hydroxylated monoclinic HfO2(-111), with 2.3 terminal OH, 2.3 bridging OH and 2.3 H2O per nm², N atom (in C9H17N2Zr; bonded to 2 C and Zr; N-C 1.44 Å, N-Zr 2.08 Å) of the adsorbed product of the step O-H* + ZrCp(NMe2)3 → O-Zr(C5H5)(NMe2)2* + HNMe2, coverage 0.76 per nm²; PBEsol ΔSCF on r²SCAN+rVV10 geometries (remark: not checked against measurements; the product may have lower forms); core-electron binding-energy shift, N 1s, relative to N bonded to 2 C and Zr in ZrCp(NMe2)3 gas, averaged over 3 such sites -0.51 eV
fully strained Al₀.₂₅Ga₀.₇₅N epilayer on GaN(0001), N atom (bonded to 4 Ga at 1.91 to 1.96 Å; 3.2 Å from the defect's centre; 1.6 Å into the GaN from the interface at the Ga face (0001) of GaN) at an N vacancy with added O (charge +1; 1.6 Å into the GaN from the interface at the Ga face (0001) of GaN) in a stack; HSE06 ΔSCF (remark: atoms' shifts narrowly missed their lab check; one small model of the interface; the alloy is an ordered stand-in); N 1s binding energy minus its average over interior sites of the GaN without the defect 0.53 eV
wurtzite gallium nitride [P6₃mc], complex of a vacant nitrogen site and cadmium substituting for gallium, charge 0, atom: N with 3 Ga at 1.90 to 1.91 Å and 1 Cd at 2.24 Å, 2.2 Å from the defect; r²SCAN ΔSCF (remark: such values missed their lab check); N 1s core-level binding energy shift from the defect-free crystal -0.67 eV; N 1s initial-state CLS vs. defect-free bulk -0.56 eV; screening contribution to the N 1s binding-energy shift with respect to the pristine crystal -0.11 eV
boron nitride [F4̄3m], complex of the hydrogen interstitial and a vacant nitrogen site, charge +2, atom: N with 4 B at 1.48 to 1.62 Å, 2.5 Å from the defect; r²SCAN ΔSCF (remark: such values missed their lab check; the H fills the vacancy); N 1s core-level binding energy shift from the defect-free crystal 1.59 eV; N 1s initial-state CLS vs. defect-free bulk 1.66 eV; screening contribution to the N 1s binding-energy shift with respect to the pristine crystal -0.07 eV
OH-terminated amorphous InGaZnO₄ (6.9 OH nm⁻²), N atom (bonded to 2 C and Si) of intact adsorbed SiH2(NEt2)2, coverage 0.43 per nm²; PBEsol ΔSCF on r²SCAN+rVV10 geometries (remark: not checked against measurements; one small patch, and a learned potential made the glass; the surface is metastable, as it has a lower form; at best metastable, as a reacted form is lower; a bond of the surface opens); N 1s core-level shift (CLS) vs. N bonded to 2 C and Si in gas-phase BDEAS -1.04 eV
periclase (magnesium oxide), complex of titanium substituting for magnesium and nitrogen substituting for oxygen, charge +1, atom: N with 1 Ti at 1.82 Å and 5 Mg at 2.15 to 2.23 Å, part of the defect; PBEsol ΔSCF on r²SCAN geometries (remark: such values missed their lab check); N 1s XPS chemical shift vs. N on the O site (q = -1) 2.58 eV
clean (111) facet of bixbyite-structured In₂O₃, N atom (bonded to 2 C and Hf; one of 2 alike) of intact adsorbed Hf(NEtMe)4, coverage 0.56 per nm²; HSE06 ΔSCF on r²SCAN+rVV10 geometries (remark: not checked against measurements); change in N 1s binding energy from its value for N bonded to 2 C and one Hf in tetrakis(ethylmethylamido)hafnium(IV) vapour -0.09 eV
bare α-Al2O3(0001), N atom (bonded to H and 2 C, and to Al of the surface) of intact adsorbed HNEtMe, coverage 0.73 per nm²; HSE06 ΔSCF on r²SCAN+rVV10 geometries (remark: not checked against measurements); core-level N 1s binding-energy shift (relative to N bonded to H and 2 C in gaseous HNEtMe) 1.48 eV